We ran DFT (LDA) on Rh2CuAl9 (P-3m1, trigonal) and found that its mean atomic volume is 14.1 Å³ per atom.